compound & system & method & remark & result \\
\hline
amorphous SiO$_{2}$ surface bearing 4.1 OH groups per nm² & reaction [C4H9O3P]H* + Hf(NEtMe)4 → [C4H9O3P]Hf(NEtMe)3* + HNEtMe (Hf(NEtMe)4 = tetrakis(ethylmethylamido)hafnium) at a full inhibitor layer of butylphosphonic acid (bound by BuPO3H2 + OH* → PC4H10O3* + H2O; 3.4 per nm²), slab cell with a surface area of 1.45 nm² & rev-vdW-DF2//r2SCAN+rVV10 & not checked against measurements; one patch of a glass that a learned potential made; the slab has a lower form; the top may be a constrained point on the way into the layer & ΔE$_{TS}$ (vs. separated reactants) 0.01 eV \\
organosilicate glass (SiCOH) with two methyl groups to three Si (modelled as Si27C18O45H54) & reaction Si-O + H2S → Si-SH + H-O of one molecule with one Si-O bond, at one 1.64 Å bond picked for a low product, with the attacked Si bonded to 3 O and 1 C, and the leaving O to 2 Si at an angle of 134° to the bond & r2SCAN on r2SCAN+rVV10 geometries & barely checked against measurements; the glass is a bond-switching model; probably about 0.2 eV too low, to judge by coupled cluster on molecules; includes a lasting rearrangement of the glass & E$_{TS}$ (vs. free gas + empty glass) 2.14 eV \\
amorphous Al$_{2}$O$_{3}$ surface bearing 7.2 OH groups per nm² & reaction O-[C3H9Si]* + GaMe3 → O-GaMe2* + [C3H9Si]Me (GaMe3 = trimethylgallium) at a full inhibitor layer of (dimethylamino)trimethylsilane (bound by SiMe3(NMe2) + H* → SiC3H9* + C2H7N; 2.7 per nm²), slab cell with a surface area of 1.11 nm² & optB88-vdW//r2SCAN+rVV10 & not checked against measurements; one patch of a glass that a learned potential made; the slab has a lower form & ΔE$_{TS}$ (vs. separated reactants) 1.21 eV; surface reaction barrier starting from the adsorbed state 1.97 eV; energy of the adsorbed products relative to the separated reactants -0.30 eV; ΔE, separated reactants → separated products 0.44 eV \\
bare TiN(100) & reaction [C5H4N]* + RuCp2 → C5H5* + [C5H4N]Ru(C5H5)* (RuCp2 = bis(cyclopentadienyl)ruthenium) at a full inhibitor layer of pyridine (bound by pyridine → C5H4N* + ½ H2; 4.5 per nm²), 1.78 nm² cell & optB88-vdW//r2SCAN+rVV10 & not checked against measurements; from a constrained structure, not a true saddle & ΔE$_{TS}$ (vs. separated reactants) 5.44 eV; surface reaction barrier starting from the adsorbed state 6.18 eV \\
amorphous Ta$_{2}$O$_{5}$ with 4.7 OH groups per square nanometer & reaction O-H* + AlMe2Cl → O-AlMeCl* + CH4 (first ligand exchange), lateral cell area of 1.27 nm² & rev-vdW-DF2//r2SCAN+rVV10 & r2SCAN+rVV10 missed its lab check on barriers; one patch of a glass that a learned potential made & relative energy of the transition state (zero = separated reactants) -1.44 eV; ΔE‡_rev (adsorbed products) 0.72 eV \\
clean Ru(0001) surface & reaction [C4H9S]* + SiH3(NiPr2) → NiPr2* + [C4H9S]SiH3 (SiH3(NiPr2) = (diisopropylamino)silane) at a full inhibitor layer of butanethiol (bound by BuSH → C4H9S* + ½ H2; 5.7 per nm²), less one molecule per cell,, slab cell with a surface area of 1.57 nm² & r2SCAN+rVV10 & not checked against measurements; from a constrained structure, not a true saddle & ΔE$_{TS}$ (vs. separated reactants) 3.00 eV; surface reaction barrier starting from the adsorbed state 3.54 eV \\
methyl-terminated OSG (SiCOH) with Me/Si ≈ 0.33 (Si$_{30}$C$_{10}$O$_{55}$H$_{30}$ cell) & reaction Si-CH3 + HCl → Si-Cl + CH4 of one molecule with one Si-CH3 bond, 3-bond average, typical sites & rev-vdW-DF2 on r2SCAN+rVV10 geometries & barely checked against measurements; the glass is a bond-switching model; probably about 0.2 eV too low, to judge by coupled cluster on molecules & E$_{TS}$ (vs. free gas + empty glass) 1.74 eV; activation energy relative to the molecule's lowest-energy state next to the bond 1.95 eV \\
clean Mo(110) surface & reaction Mo(NMe2)4 → Mo(NMe2)3* + NMe2* (Mo(NMe2)4 = tetrakis(dimethylamido)molybdenum) at a full inhibitor layer of (dimethylamino)trimethylsilane (bound by SiMe3(NMe2) → SiC5H14N* + ½ H2; 2.0 per nm²), slab cell with a surface area of 1.54 nm² & r2SCAN+rVV10 & not checked against measurements; a structure isn't fully relaxed; the inhibitors move aside, over an unknown barrier; the top may be a constrained point on the way into the layer & ΔE$_{TS}$ (vs. separated reactants) 2.40 eV; ΔE$_{TS}$, inhibited minus uninhibited surface, each at its best site 6.67 eV \\
a-Si$_{3}$N$_{4}$ with 4.3 NH$_{2}$/nm² and 4.3 NH/nm² & reaction N-H* + Mo(MeCp)(CO)2(NO) → N-Mo(CO)2(NO)* + MeCpH (Mo(MeCp)(CO)2(NO) = dicarbonyl(methylcyclopentadienyl)(nitrosyl)molybdenum) at a full inhibitor layer of acetic acid (bound by AcOH + NH2* → C2H3O2* + NH3; 4.3 per nm²), less one molecule per cell,, slab cell with a surface area of 1.16 nm² & r2SCAN+rVV10 & not checked against measurements; its edge-sharing tetrahedra may be unusually reactive; one patch of a glass that a learned potential made; the slab has a lower form & ΔE$_{TS}$ (vs. separated reactants) 1.44 eV; surface reaction barrier starting from the adsorbed state 2.31 eV; ΔE$_{TS}$, inhibited minus uninhibited surface, each at its best site 0.82 eV; energy of the adsorbed products relative to the separated reactants 1.03 eV; ΔE, separated reactants → separated products 1.00 eV \\
clean Cu(111) surface & reaction Ru(EtCp)2 → C14H17Ru* + H* (by C-H scission; Ru(EtCp)2 = bis(ethylcyclopentadienyl)ruthenium) at a full inhibitor layer of pyridine (bound by pyridine → C5H4N* + ½ H2; 4.7 per nm²), less one molecule per cell,, slab cell with a surface area of 1.48 nm² & r2SCAN+rVV10 & not checked against measurements; an unconfirmed saddle & ΔE$_{TS}$ (vs. separated reactants) 1.16 eV; surface reaction barrier starting from the adsorbed state 2.06 eV; ΔE$_{TS}$, inhibited minus uninhibited surface, each at its best site 1.20 eV \\
amorphous HfO2 with 6.7 OH per nm² & reaction O-H* + Ru(EtCp)2 → O-Ru(EtCp)* + EtCpH (Ru(EtCp)2 = bis(ethylcyclopentadienyl)ruthenium) at a full inhibitor layer of trimethoxy(propyl)silane (bound by Si(nPr)(OMe)3 + H* → SiC5H13O2* + CH4O; 2.5 per nm²), 1.19 nm² cell & HSE06-D3(BJ)//r2SCAN+rVV10 & not checked against measurements; from a constrained structure, not a true saddle; one patch of a glass that a learned potential made & ΔE$_{TS}$ (vs. separated reactants) 4.31 eV; surface reaction barrier starting from the adsorbed state 5.05 eV; ΔE$_{TS}$, inhibited minus uninhibited surface, each at its best site 3.58 eV \\
clean W(110) surface & reaction MoOF4 → MoF4* + O* at a full inhibitor layer of acetic acid (bound by AcOH → C2H3O2* + ½ H2; 7.4 per nm²), less one molecule per cell,, slab cell with a surface area of 1.48 nm² & r2SCAN+rVV10 & not checked against measurements; the inhibitors move aside, over an unknown barrier & ΔE$_{TS}$ (vs. separated reactants) -2.10 eV; surface reaction barrier starting from the adsorbed state 0.03 eV; ΔE$_{TS}$, inhibited minus uninhibited surface, each at its best site 2.17 eV; energy of the adsorbed products relative to the separated reactants -2.54 eV \\
borosilicate glass with an atomic ratio B:Si = 4:15 (modeled as Si$_{30}$B$_{8}$O$_{72}$) & reaction B-O + H2O → B-OH + H-O of one molecule with one B-O bond, one typical scissile bond of 1.36 Å, first coordination shell of the attacked B: 3 O, of the leaving O: 1 B and 1 Si subtending 125° & r2SCAN+rVV10 & barely checked against measurements; the glass is a bond-switching model; probably about 0.2 eV too low, to judge by coupled cluster on molecules & E$_{TS}$ (vs. free gas + empty glass) 0.67 eV; activation energy relative to the molecule's lowest-energy state next to the bond 1.11 eV \\
amorphous ZrO2 & reaction Zr-O + NH3 → Zr-NH2 + H-O of one molecule with one Zr-O bond, lowest found in a search over such bonds & r2SCAN on r2SCAN+rVV10 geometries & barely checked against measurements; a learned potential made the glass; probably about 0.2 eV too low, to judge by coupled cluster on molecules; the search is unsure in glasses with a metal; the molecule may have easier ways to react; the attacked bond doesn't fully break & E$_{TS}$ (vs. free gas + empty glass) 0.56 eV \\
Cu2O(100) with 5.6 bridging OH per nm² (a model of copper's native oxide) & reaction O-H* + HfCl4 → O-HfCl3* + HCl at a full inhibitor layer of butylphosphonic acid (bound by BuPO3H2 + OH* → PC4H10O3* + H2O; 5.6 per nm²), less one molecule per cell,, 1.43 nm² cell & optB88-vdW//r2SCAN+rVV10 & not checked against measurements; from a constrained structure, not a true saddle; the reference layer relaxed to a lower form; the true top may be higher & ΔE$_{TS}$ (vs. separated reactants) 0.91 eV; surface reaction barrier starting from the adsorbed state 1.60 eV; ΔE$_{TS}$, inhibited minus uninhibited surface, each at its best site 1.59 eV \\
amorphous MoO$_{3}$ surface bearing 4.1 OH groups per square nanometer, a model of the native oxide on Mo metal & reaction Ru(tmm)(CO)3 → Ru(tmm)(CO)2* + CO (Ru(tmm)(CO)3 = tricarbonyl(trimethylenemethane)ruthenium) at a full inhibitor layer of 3-hexyne (bound by hexyne + H* → C6H11*; 2.7 per nm²), less one molecule per cell,, slab cell with a surface area of 1.46 nm² & optB88-vdW//r2SCAN+rVV10 & not checked against measurements; an unconfirmed saddle; one patch of a glass that a learned potential made & ΔE$_{TS}$ (vs. separated reactants) 0.90 eV; surface reaction barrier starting from the adsorbed state 1.95 eV; ΔE$_{TS}$, inhibited minus uninhibited surface, each at its best site -0.01 eV \\
amorphous TiO$_{2}$ surface bearing 4.1 OH groups per nm² & reaction Ru(tmm)(CO)3 → Ru(tmm)(CO)2* + CO (Ru(tmm)(CO)3 = tricarbonyl(trimethylenemethane)ruthenium) at a full inhibitor layer of acetic acid (bound by AcOH + OH* → C2H3O2* + H2O; 4.1 per nm²), less one molecule per cell,, slab cell with a surface area of 1.46 nm² & r2SCAN+rVV10 & not checked against measurements; from a constrained structure, not a true saddle; one patch of a glass that a learned potential made & ΔE$_{TS}$ (vs. separated reactants) 0.95 eV; surface reaction barrier starting from the adsorbed state 1.74 eV; ΔE$_{TS}$, inhibited minus uninhibited surface, each at its best site -0.03 eV \\
OH-terminated a-WO$_{3}$ (4.1 OH/nm²) as a model for tungsten native oxide & reaction MoCl5 → MoCl4* + Cl* at a full inhibitor layer of butylphosphonic acid (bound by BuPO3H2 + OH* → PC4H10O3* + H2O; 1.4 per nm²), slab cell with a surface area of 1.46 nm² & optB88-vdW//r2SCAN+rVV10 & not checked against measurements; from a constrained structure, not a true saddle; one patch of a glass that a learned potential made & ΔE$_{TS}$ (vs. separated reactants) -0.67 eV; surface reaction barrier starting from the adsorbed state 0.31 eV; ΔE$_{TS}$, inhibited minus uninhibited surface, each at its best site 0.15 eV \\